Simulation summary

Na2CaHfTe4 [P2/m], +1% biaxial strain in the (010) plane | r²SCAN | volume per atom 31.1 Å³ per atom